Computed values

formula & system & method & result \\
\hline
[Co(NH$_{3}$)$_{5}$(H$_{2}$O)]²⁺ in aqueous solution & octahedral, quartet & B3LYP-D4/C-PCM with no outer waters & shortest bond length from Co to ammonia 2.171 Å; longest bond length from Co to ammonia 2.192 Å; bond length R(Co–OH₂) 2.264 Å \\
aqueous [Co(NH3)4(OH)(H2O)]²⁺ & octahedral, singlet & B3LYP-D4/C-PCM with no outer waters & shortest bond length from Co to ammonia 1.934 Å; longest bond length from Co to ammonia 1.983 Å; Co–OH distance 1.888 Å; bond length R(Co–OH₂) 1.993 Å \\